Simulation summary

With r2SCAN+SOC, we obtain for ZnMgRu₂Cr (space group No. 59) a near-Fermi-level density of states (DOS, window half-width ≈ 0.4 eV) of 0.683 states/eV per atom.
With DFT (r2SCAN), we obtain for C₁₈H₈N₄Te₂ (space group No. 12) a near-Fermi-level density of states (DOS, window half-width ≈ 0.4 eV) of 0.128 states/eV per atom.
Calculations on AgSbH₆ (space group No. 123) (ordered P4/mmm structure with 67% unlike-atom pairs) with MS2 yield a near-Fermi-level density of states (DOS, window half-width ≈ 0.4 eV) of 0.134 states/eV per atom.
With DFT (r2SCAN), we obtain for CoPd2 (space group C2/m) (spins alternating (010) planes) a near-Fermi-level density of states (DOS, window half-width ≈ 0.4 eV) of 0.820 states/eV per atom, a highest spin magnetic moment among all atomic sites of 2.262 Bohr magnetons and a ΔE vs. the FM-initialized calculation of 122.0 meV per Co atom.
With DFT (PBEsol), we obtain for Hf2ZrScNb4 (space group Cmm2) (Cmm2 order with 67% unlike pairs) a near-Fermi-level density of states (DOS, window half-width ≈ 0.4 eV) of 1.408 states/eV per atom and an energy relative to the Cmm2 ordering with 0% unlike pairs of 4.353 meV atom⁻¹.
With DFT (r2SCAN), we obtain for Ge₂Si₃C₂ (space group No. 160) (P = 4.5 GPa) a near-Fermi-level density of states (DOS, window half-width ≈ 0.4 eV) of 0.136 states/eV per atom.
With DFT (LDA), we obtain for Ta₅Zr₃Si₈ (space group No. 6) a near-Fermi-level density of states (DOS, window half-width ≈ 0.4 eV) of 0.488 states/eV per atom.
With rev-vdW-DF2, we obtain for Pt₂VS₂Se₄ (space group No. 156) (AFM stacking of FM (10-10) layers) a near-Fermi-level density of states (DOS, window half-width ≈ 0.4 eV) of 0.439 states/eV per atom, a highest spin magnetic moment among all atomic sites of 1.147 Bohr magnetons and a total energy referenced to the ferromagnetically initialised calculation of 61.12 meV per V atom.
With r2SCAN+SOC, we obtain for BiLa₄S₇ (space group No. 115) (P = 4 GPa) a near-Fermi-level density of states (DOS, window half-width ≈ 0.4 eV) of 0.215 states/eV per atom.
With DFT (PBEsol), we obtain for AlGa₄BN₄Sb₂ (space group No. 8) a near-Fermi-level density of states (DOS, window half-width ≈ 0.4 eV) of 0.196 states/eV per atom.
With DFT (LDA), we obtain for NbW3S2Se6 (space group P-6m2) a near-Fermi-level density of states (DOS, window half-width ≈ 0.4 eV) of 0.208 states/eV per atom.
With mBEEF, we obtain for VHfO₄ (space group No. 113) (keeping the HfNbO₄ lattice) (remark: doubtful: the cell isn't fully relaxed) a near-Fermi-level density of states (DOS, window half-width ≈ 0.4 eV) of 0.367 states/eV per atom, a DOS spin polarization near EF of 100 % and a highest spin magnetic moment among all atomic sites of 1.240 Bohr magnetons.